Ga2Ge2O7 (P21/c, monoclinic) by an optimally tuned hybrid (PBE-based) => tuned short-range Hartree–Fock exchange fraction 30.1 %, WF spread Ω for the orbital used to tune the hybrid 0.91 Å²
ZnGeTeO6 (P312, trigonal) by an optimally tuned hybrid (PBE-based) => tuned short-range Hartree–Fock exchange fraction 25.8 %, WF spread Ω for the orbital used to tune the hybrid 0.84 Å²
Ti9SnO20 (C2/m) by an optimally tuned hybrid (PBE-based) => tuned short-range Hartree–Fock exchange fraction 22.5 %, WF spread Ω for the orbital used to tune the hybrid 1.05 Å²
BaSrO2 (R-3m) by an optimally tuned hybrid (PBE-based) => tuned short-range Hartree–Fock exchange fraction 24.8 %, WF spread Ω for the orbital used to tune the hybrid 1.53 Å²
chalcopyrite copper gallium telluride by an optimally tuned hybrid (PBE-based) => tuned short-range Hartree–Fock exchange fraction 27.6 %, WF spread Ω for the orbital used to tune the hybrid 7.41 Å²
ZnBeTe2 (P-4m2, tetragonal) by an optimally tuned hybrid (PBE-based) => tuned short-range Hartree–Fock exchange fraction 34.5 %, WF spread Ω for the orbital used to tune the hybrid 3.24 Å²
SrYScTe4 (P2/m) by an optimally tuned hybrid (PBE-based) => tuned short-range Hartree–Fock exchange fraction 36.2 %, WF spread Ω for the orbital used to tune the hybrid 3.18 Å²
PbZrO4 (P2/c, monoclinic) by an optimally tuned hybrid (PBE-based) => tuned short-range Hartree–Fock exchange fraction 21.6 %, WF spread Ω for the orbital used to tune the hybrid 1.12 Å²
LaYO2(O2) (Cm, monoclinic) by an optimally tuned hybrid (PBE-based) => tuned short-range Hartree–Fock exchange fraction 33.0 %, WF spread Ω for the orbital used to tune the hybrid 1.87 Å²
Rb2O2 (rubidium peroxide) (Immm, orthorhombic) by an optimally tuned hybrid (PBE-based) => tuned short-range Hartree–Fock exchange fraction 35.9 %, WF spread Ω for the orbital used to tune the hybrid 1.87 Å²
LiGeTe2 (P-1, triclinic) by an optimally tuned hybrid (PBE-based) => tuned short-range Hartree–Fock exchange fraction 34.9 %, WF spread Ω for the orbital used to tune the hybrid 3.15 Å²
stillwellite-type LaSiBO5 (P31, trigonal) by an optimally tuned hybrid (PBE-based) => tuned short-range Hartree–Fock exchange fraction 32.8 %, WF spread Ω for the orbital used to tune the hybrid 0.99 Å²
ZnBeO2 (Pna21) by an optimally tuned hybrid (PBE-based) => tuned short-range Hartree–Fock exchange fraction 30.8 %, WF spread Ω for the orbital used to tune the hybrid 0.94 Å²
Mg4Te3Se (P-4m2, tetragonal) by an optimally tuned hybrid (PBE-based) => tuned short-range Hartree–Fock exchange fraction 44.4 %, WF spread Ω for the orbital used to tune the hybrid 2.80 Å²
RbLaNb2O7 (Imma) by an optimally tuned hybrid (PBE-based) => tuned short-range Hartree–Fock exchange fraction 22.5 %, WF spread Ω for the orbital used to tune the hybrid 1.53 Å²
BaYCuS3 (Cmcm, orthorhombic) by an optimally tuned hybrid (PBE-based) => tuned short-range Hartree–Fock exchange fraction 31.6 %, WF spread Ω for the orbital used to tune the hybrid 2.44 Å²
Sc2TeO6 (scandium tellurate) (P321, trigonal) by an optimally tuned hybrid (PBE-based) => tuned short-range Hartree–Fock exchange fraction 26.2 %, WF spread Ω for the orbital used to tune the hybrid 1.37 Å²
spinel CuIn5S8 by an optimally tuned hybrid (PBE-based) => tuned short-range Hartree–Fock exchange fraction 24.2 %, WF spread Ω for the orbital used to tune the hybrid 2.58 Å²
ZnAs2 (P21/c) by an optimally tuned hybrid (PBE-based) => tuned short-range Hartree–Fock exchange fraction 25.5 %, WF spread Ω for the orbital used to tune the hybrid 3.66 Å²
HgP2 (P-3m1, trigonal) by an optimally tuned hybrid (PBE-based) => tuned short-range Hartree–Fock exchange fraction 35.4 %, WF spread Ω for the orbital used to tune the hybrid 4.29 Å²
Sr2PbO4 (strontium orthoplumbate) (Pbam, orthorhombic) by an optimally tuned hybrid (PBE-based) => tuned short-range Hartree–Fock exchange fraction 19.5 %, WF spread Ω for the orbital used to tune the hybrid 1.21 Å²
beta-TaON (P21/c) by an optimally tuned hybrid (PBE-based) => tuned short-range Hartree–Fock exchange fraction 15.4 %, WF spread Ω for the orbital used to tune the hybrid 1.90 Å²
pyrochlore cadmium pyrotantalate by an optimally tuned hybrid (PBE-based) => tuned short-range Hartree–Fock exchange fraction 22.4 %, WF spread Ω for the orbital used to tune the hybrid 1.20 Å²
orthorhombic-I zirconia (Pbca, orthorhombic) by an optimally tuned hybrid (PBE-based) => tuned short-range Hartree–Fock exchange fraction 24.8 %, WF spread Ω for the orbital used to tune the hybrid 1.10 Å²
CuGaSnSe4 (I-4) by an optimally tuned hybrid (PBE-based) => tuned short-range Hartree–Fock exchange fraction 28.9 %, WF spread Ω for the orbital used to tune the hybrid 2.39 Å²
InAl(BO3)2 (R-3, rhombohedral) by an optimally tuned hybrid (PBE-based) => tuned short-range Hartree–Fock exchange fraction 31.9 %, WF spread Ω for the orbital used to tune the hybrid 0.90 Å²
BaSnS2 (P21/c) by an optimally tuned hybrid (PBE-based) => tuned short-range Hartree–Fock exchange fraction 31.4 %, WF spread Ω for the orbital used to tune the hybrid 2.56 Å²
Mg2Ga2Te2Se3 (P-3m1, trigonal) by an optimally tuned hybrid (PBE-based) => tuned short-range Hartree–Fock exchange fraction 35.5 %, WF spread Ω for the orbital used to tune the hybrid 3.24 Å²
beta-tellurium trioxide by an optimally tuned hybrid (PBE-based) => tuned short-range Hartree–Fock exchange fraction 24.5 %, WF spread Ω for the orbital used to tune the hybrid 0.82 Å²
Ga2SiTe (I-42d, tetragonal) by an optimally tuned hybrid (PBE-based) => tuned short-range Hartree–Fock exchange fraction 23.0 %, WF spread Ω for the orbital used to tune the hybrid 2.78 Å²
delafossite silver aluminate (R-3m, rhombohedral) by an optimally tuned hybrid (PBE-based) => tuned short-range Hartree–Fock exchange fraction 31.4 %, WF spread Ω for the orbital used to tune the hybrid 1.01 Å²
GeSiO4 (P3121, trigonal) by an optimally tuned hybrid (PBE-based) => tuned short-range Hartree–Fock exchange fraction 34.9 %, WF spread Ω for the orbital used to tune the hybrid 1.43 Å²